DFT results

| formula | space group | functional | result |
|---|---|---|---|
| orthorhombic La2AgZn5 | Cmcm | r2SCAN meta-GGA | distance between nearest zinc atoms 2.53 Å; distance between the nearest silver and zinc atoms 2.63 Å; distance between the nearest lanthanum and zinc atoms 3.17 Å |
| orthorhombic V2Ru3Pt3 | Pmmm | r2SCAN meta-GGA | distance between the nearest vanadium and ruthenium atoms 2.64 Å; distance between the nearest ruthenium and platinum atoms 2.67 Å; distance between nearest platinum atoms 2.69 Å |
| rhombohedral CaScMg2Pd4 | R-3m | r2SCAN meta-GGA | distance between the nearest scandium and palladium atoms 2.69 Å; distance between the nearest magnesium and palladium atoms 2.76 Å; distance between the nearest calcium and palladium atoms 2.92 Å |
| orthorhombic Mg5NiPd6 | Immm | r2SCAN meta-GGA | distance between the nearest nickel and palladium atoms 2.65 Å; distance between the nearest magnesium and palladium atoms 2.66 Å |
| YAsO | Imm2 | r2SCAN meta-GGA | distance between the nearest yttrium and oxygen atoms 2.25 Å; distance between nearest arsenic atoms 2.57 Å |
| tetragonal Mg4PdIn3 | P4/mmm | r2SCAN meta-GGA | distance between the nearest magnesium and palladium atoms 2.74 Å; distance between the nearest magnesium and indium atoms 3.14 Å |
| monoclinic Fe3CoAs4 | Pm | r2SCAN meta-GGA | distance between the nearest iron and arsenic atoms 2.34 Å; distance between the nearest cobalt and arsenic atoms 2.35 Å |
| triclinic Bi4MgO8 | P1 | r2SCAN meta-GGA | distance between the nearest magnesium and oxygen atoms 1.98 Å; distance between the nearest bismuth and oxygen atoms 2.06 Å |
| triclinic C12H9BrN4O | P-1 | r2SCAN+rVV10 | distance between the nearest hydrogen and nitrogen atoms 1.02 Å; distance between the nearest carbon and hydrogen atoms 1.08 Å; distance between the nearest carbon and oxygen atoms 1.22 Å; distance between the nearest carbon and nitrogen atoms 1.29 Å; distance between nearest carbon atoms 1.38 Å; distance between the nearest carbon and bromine atoms 1.90 Å |
| orthorhombic CaNi4Ge | Cmmm | r2SCAN meta-GGA | distance between the nearest nickel and germanium atoms 2.41 Å; distance between nearest nickel atoms 2.44 Å; distance between the nearest calcium and nickel atoms 2.81 Å |
| orthorhombic Ba3Al2Sn2 | Immm | r2SCAN meta-GGA | distance between nearest aluminum atoms 2.55 Å; distance between the nearest aluminum and tin atoms 2.77 Å; distance between the nearest barium and aluminum atoms 3.63 Å |
| orthorhombic LaNi5Ge2 | Immm | r2SCAN meta-GGA | distance between the nearest nickel and germanium atoms 2.28 Å; distance between the nearest lanthanum and germanium atoms 3.05 Å |
| trigonal V7S8 | P3121 | r2SCAN meta-GGA | distance between the nearest vanadium and sulfur atoms 2.40 Å |
| cubic ScCu4Zn | F-43m | r2SCAN meta-GGA | distance between nearest copper atoms 2.42 Å; distance between the nearest copper and zinc atoms 2.85 Å; distance between the nearest scandium and copper atoms 2.85 Å |
| Sr2BiIrO6 | R-3 | r2SCAN meta-GGA | distance between the nearest iridium and oxygen atoms 1.98 Å; distance between the nearest bismuth and oxygen atoms 2.30 Å; distance between the nearest strontium and oxygen atoms 2.50 Å |
| monoclinic HfZr6In5 | P2/m | r2SCAN meta-GGA | distance between the nearest zirconium and indium atoms 3.07 Å; distance between the nearest hafnium and zirconium atoms 3.11 Å |
| monoclinic BiSnS2Cl | C2/m | r2SCAN+rVV10 | distance between the nearest bismuth and sulfur atoms 2.66 Å; distance between the nearest tin and sulfur atoms 2.81 Å; distance between the nearest tin and chlorine atoms 2.84 Å |
| rhombohedral Cs4BaF6 | R-3c | r2SCAN meta-GGA | distance between the nearest barium and fluorine atoms 2.56 Å; distance between the nearest cesium and fluorine atoms 2.96 Å |
| Hf5Ir2In4 | Pbam | r2SCAN meta-GGA | distance between the nearest hafnium and iridium atoms 2.67 Å; distance between the nearest iridium and indium atoms 2.89 Å; distance between the nearest hafnium and indium atoms 3.07 Å |
| monoclinic Mn15CrO32 | C2/m | r2SCAN+U | distance between the nearest manganese and oxygen atoms 1.90 Å; distance between the nearest chromium and oxygen atoms 1.92 Å |
| orthorhombic Li2Nd2Si3 | Cmcm | r2SCAN meta-GGA | distance between nearest silicon atoms 2.37 Å; distance between nearest lithium atoms 2.59 Å; distance between the nearest lithium and silicon atoms 2.60 Å; distance between the nearest neodymium and silicon atoms 3.10 Å; distance between the nearest lithium and neodymium atoms 3.11 Å |
| cubic Ti4Fe7Ge6 | Im-3m | r2SCAN meta-GGA | distance between the nearest iron and germanium atoms 2.38 Å; distance between the nearest titanium and iron atoms 2.74 Å |
| tetragonal Nb5Si2Sb | I4/mcm | r2SCAN meta-GGA | distance between nearest silicon atoms 2.48 Å; distance between the nearest niobium and silicon atoms 2.62 Å; distance between the nearest niobium and antimony atoms 2.84 Å |
| trigonal PbPtCrO6 | P-31c | r2SCAN meta-GGA | distance between the nearest chromium and oxygen atoms 1.90 Å; distance between the nearest platinum and oxygen atoms 1.99 Å; distance between the nearest lead and oxygen atoms 2.23 Å |
| La6Ir2AsSe3 | C2/m | r2SCAN+rVV10 | distance between the nearest lanthanum and iridium atoms 2.86 Å; distance between the nearest lanthanum and arsenic atoms 3.02 Å; distance between the nearest lanthanum and selenium atoms 3.09 Å |
| tetragonal FeRh5Zn4 | P4/mmm | r2SCAN meta-GGA | distance between the nearest iron and rhodium atoms 2.57 Å; distance between the nearest rhodium and zinc atoms 2.57 Å |
| orthorhombic Mn2(BO3)F | Pnma | r2SCAN+U | distance between the nearest boron and oxygen atoms 1.37 Å; distance between the nearest manganese and oxygen atoms 2.11 Å; distance between the nearest manganese and fluorine atoms 2.18 Å |
| FePd3Pt4 | I4/mmm | r2SCAN meta-GGA | distance between the nearest iron and platinum atoms 2.71 Å; distance between the nearest palladium and platinum atoms 2.71 Å; distance between nearest palladium atoms 2.76 Å |
| PdS2 | Pnnm | r2SCAN meta-GGA | distance between nearest sulfur atoms 2.03 Å; distance between the nearest palladium and sulfur atoms 2.43 Å |
| tetragonal VPd14Zn | P4/mmm | r2SCAN meta-GGA | distance between the nearest vanadium and palladium atoms 2.70 Å; distance between nearest palladium atoms 2.71 Å; distance between the nearest palladium and zinc atoms 2.72 Å |
| rhombohedral Ag3AmS3 | R-3 | r2SCAN meta-GGA | distance between the nearest silver and sulfur atoms 2.58 Å; distance between the nearest americium and sulfur atoms 2.82 Å |
| trigonal BiTiTaO6 | P-31c | r2SCAN meta-GGA | distance between the nearest titanium and oxygen atoms 1.96 Å; distance between the nearest tantalum and oxygen atoms 1.98 Å; distance between the nearest bismuth and oxygen atoms 2.38 Å |